DFT results

## dissociation of adsorbed CH$_{3}$CC into adsorbed CH$_{2}$CC and an adsorbed H atom on Si-terminated IrSi(011) (axes b < a < c)
rev-vdW-DF2 results
C-H distance in the transition state (breaking bond): 1.65 Å
magnitude of the transition state's imaginary frequency (rigid slab): 689 cm-1
net Bader charge on the adsorbate in the transition state: -0.87 e
zero-point correction to the forward barrier: -0.19 eV

## reaction Ir(MeCp)(chd)* → Ir(cyclo[C(CH2)CHCHCHCH])(chd)* + H* on Ir(111), chd: 1,3-cyclohexadiene
rev-vdW-DF2 results
C-H distance in the transition state (breaking bond): 1.44 Å
magnitude of the transition state's imaginary frequency (rigid slab): 787 cm-1
net Bader charge on the adsorbate in the transition state: 0.31 e
zero-point correction to the forward barrier: -0.09 eV

## reaction cyclo[CH2CHCHCHCHCH]* → C6H6* + H* on Ru/Si-terminated CsCl-type RuSi(110)
rev-vdW-DF2 results
C-H distance in the transition state (breaking bond): 1.46 Å
magnitude of the transition state's imaginary frequency (rigid slab): 1041 cm-1
net Bader charge on the adsorbate in the transition state: -0.23 e
zero-point correction to the forward barrier: -0.19 eV

## reaction cyclo[CH2CH2CH2CHCH2CH2CHCH]* → cod* + H* on Al-terminated θ-CuAl2(001), cod: 1,5-cyclooctadiene
rev-vdW-DF2 results
remark: the surface itself rearranges
C-H distance in the transition state (breaking bond): 1.89 Å
magnitude of the transition state's imaginary frequency (rigid slab): 334 cm-1
net Bader charge on the adsorbate in the transition state: -2.23 e
zero-point correction to the forward barrier: -0.15 eV